Calculated properties

With PBE0-D3(BJ)//ωB97X-D3(BJ), we obtain for the product complex of the gas-phase protolysis Sb(N(CH3)2)3 + CH3OH → Sb(N(CH3)2)2(CH3O) + HN(CH3)2 (multiplicity: singlet) (remark: not checked against measurements) a ΔH(298 K) relative to separated reactants of -56.9 kJ mol⁻¹.
Calculations on the reactant complex of the gas-phase insertion IrH(CO)4 + SiF2 → Ir(SiHF2)(CO)4 (singlet) with r2SCAN-D4//ωB97X-D3(BJ) (remark: not checked against measurements) yield a ΔH(298 K) relative to separated reactants of -13.9 kJ mol⁻¹.
With r2SCAN-D4//ωB97X-D3(BJ), we obtain for the product complex of the gas-phase abstraction Al(CH3CH(CH3)O)(CH3)2 + NH2 → Al(CH3CH(CH2)O)(CH3)2 + NH3 (calculated as a doublet) (remark: not checked against measurements) a ΔH(298 K) relative to separated reactants of -126.8 kJ mol⁻¹.
With r2SCAN-D4//ωB97X-D3(BJ), we obtain for the reactant complex of the gas-phase ligand exchange Cu(P(CH3)3)(acac) + BH3 → CuH(P(CH3)3) + BH2OC(CH3)(CHC(CH3)(O)) (singlet; acac: acetylacetonate) (remark: not checked against measurements) a ΔH(298 K) relative to separated reactants of -115.4 kJ mol⁻¹.
Calculations on the reactant complex of the gas-phase protolysis Ta((CH3)3CN)(N(CH3)2)3 + (CH3)2NNH2 → Ta(CH3N(CH3)NH)((CH3)3CN)(N(CH3)2)2 + HN(CH3)2 (multiplicity: singlet) with r2SCAN-D4//ωB97X-D3(BJ) (remark: not checked against measurements) yield a ΔH(298 K) relative to separated reactants of -42.7 kJ mol⁻¹.
With PBE0-D3(BJ)//ωB97X-D3(BJ), we obtain for the reactant complex of the gas-phase ligand exchange BBr(CH2CH3)2 + Zn(C2H5)2 → B(CH2CH3)3 + Zn(C2H5)Br (singlet) (remark: not checked against measurements) a ΔH(298 K) relative to separated reactants of -21.9 kJ mol⁻¹.
With ωB97M-V//ωB97X-D3(BJ), we obtain for the reactant complex of the gas-phase abstraction Ir(Me-amd)(CO)2 + OH → Ir(CH3NC(CH2)NCH3)(CO)2 + H2O (doublet; Me-amd: N,N'-dimethylacetamidinate) (remark: not checked against measurements) a ΔH(298 K) relative to separated reactants of -124.2 kJ mol⁻¹.
Calculations on the association complex formed by MoBr4 and SiCl4 in the gas phase before they exchange ligands to yield MoBr3Cl and SiBrCl3 (triplet state) with PBE0-D3(BJ)//ωB97X-D3(BJ) (remark: not checked against measurements) yield a ΔH(298 K) relative to separated reactants of -12.4 kJ mol⁻¹.
Calculations on the product complex of the gas-phase silylation Ta((CH3)3CN)(N(CH3)2)3 + SiH2Cl2 → Ta((CH3)3CN)(N(CH3)2)2(SiHCl2) + HN(CH3)2 (singlet) with ωB97M-V//ωB97X-D3(BJ) (remark: not checked against measurements) yield a ΔH(298 K) relative to separated reactants of -28.0 kJ mol⁻¹.
With PBE0-D3(BJ)//ωB97X-D3(BJ), we obtain for the reactant complex of the gas-phase protolysis WO2Cl2 + (CH3)2NNH2 → WO2(CH3N(CH3)NH)Cl + HCl (multiplicity: singlet) (remark: not checked against measurements) a ΔH(298 K) relative to separated reactants of -96.7 kJ mol⁻¹.
With ωB97M-V//ωB97X-D3(BJ), we obtain for the reactant complex of the gas-phase ligand exchange Ta(CH3)3Cl2 + SiH3N(CH3)2 → Ta(N(CH3)2)(CH3)2Cl2 + SiH3CH3 (singlet) (remark: not checked against measurements) a ΔH(298 K) relative to separated reactants of -24.1 kJ mol⁻¹.
Calculations on the product complex of the vapor-phase ligand redistribution InH2(CH3) + BH3 → InH3 + BH2CH3 (multiplicity: singlet) with r2SCAN-D4//ωB97X-D3(BJ) (remark: not checked against measurements) yield a ΔH(298 K) relative to separated reactants of -153.6 kJ mol⁻¹.
Calculations on the association complex formed by CuCl and GeH4 in the gas phase before they exchange ligands to yield CuH and GeH3Cl (multiplicity: singlet) with r2SCAN-D4//ωB97X-D3(BJ) (remark: not checked against measurements) yield a ΔH(298 K) relative to separated reactants of -118.6 kJ mol⁻¹.
With r2SCAN-D4//ωB97X-D3(BJ), we obtain for the product complex of the gas-phase ligand exchange HfF4 + GeH4 → HfHF3 + GeH3F (singlet) (remark: not checked against measurements) a ΔH(298 K) relative to separated reactants of 105.3 kJ mol⁻¹.
Calculations on the reactant complex of the gas-phase abstraction Al(CH3CH(CH3)O)(CH3)2 + Br → Al(CH3CH(CH3)O)(CH2)(CH3) + HBr (doublet) with r2SCAN-D4//ωB97X-D3(BJ) (remark: not checked against measurements) yield a ΔH(298 K) relative to separated reactants of -153.1 kJ mol⁻¹.
Calculations on the product complex of the gas-phase abstraction Ti(N(CH3)2)2Cl2 + NH2 → Ti(CH3NCH2)(N(CH3)2)Cl2 + NH3 (calculated as a doublet) with ωB97M-V//ωB97X-D3(BJ) (remark: not checked against measurements) yield a ΔH(298 K) relative to separated reactants of -186.5 kJ mol⁻¹.
With ωB97M-V//ωB97X-D3(BJ), we obtain for the reactant complex of the gas-phase protolysis NbH3Cp2 + HCl → NbH2Cp2Cl + H2 (singlet) (remark: not checked against measurements) a ΔH(298 K) relative to separated reactants of -27.0 kJ mol⁻¹.
With ωB97M-V//ωB97X-D3(BJ), we obtain for a reaction intermediate of B(CH2CH3)(CH3)2 + Zn(C2H5)2 → B(CH2CH3)2(CH3) + Zn(C2H5)(CH3) (ligand exchange, gas phase) (singlet spin state, old bonds retained alongside the new) (remark: not checked against measurements) a ΔH(298 K) relative to separated reactants of -0.1 kJ mol⁻¹.
Calculations on the pre-abstraction complex for ReF6 + SiCl3 → ReF5 + SiCl3F (gas phase) (triplet state) with PW6B95-D3(BJ)//ωB97X-D3(BJ) (remark: not checked against measurements; strong spin-orbit coupling is left out) yield a ΔH(298 K) relative to separated reactants of -9.9 kJ mol⁻¹.
With PBE0-D3(BJ)//ωB97X-D3(BJ), we obtain for an intermediate of the gas-phase ligand exchange In(CH3)Cl2 + Al(CH3)3 → In(CH3)2Cl + Al(CH3)2Cl (singlet, with both the old and the new bonds) (remark: not checked against measurements) a ΔH(298 K) relative to separated reactants of -97.3 kJ mol⁻¹.
With PBE0-D3(BJ)//ωB97X-D3(BJ), we obtain for the reactant-complex minimum on the gas-phase potential energy surface for the silylation MoBr4 + Si2Cl6 → Mo(SiCl3)Br3 + SiBrCl3 (triplet state) (remark: not checked against measurements) a ΔH(298 K) relative to separated reactants of -17.0 kJ mol⁻¹.
Calculations on the reactant complex of the gas-phase protolysis AlH(CH3)2 + CH3C(O)OH → AlH(CH3C(O)O)(CH3) + CH4 (singlet) with PW6B95-D3(BJ)//ωB97X-D3(BJ) (remark: not checked against measurements) yield a ΔH(298 K) relative to separated reactants of -90.3 kJ mol⁻¹.
Calculations on an intermediate of the gas-phase ligand exchange NbHF4 + BH3 → NbH2F3 + BH2F (singlet, with both the old and the new bonds) with PW6B95-D3(BJ)//ωB97X-D3(BJ) (remark: not checked against measurements) yield a ΔH(298 K) relative to separated reactants of -75.2 kJ mol⁻¹.
Calculations on the reactant complex of the gas-phase protolysis RuCl2(CO)3 + N2H4 → Ru(NH2NH)Cl(CO)3 + HCl (singlet) with PW6B95-D3(BJ)//ωB97X-D3(BJ) (remark: not checked against measurements) yield a ΔH(298 K) relative to separated reactants of -166.6 kJ mol⁻¹.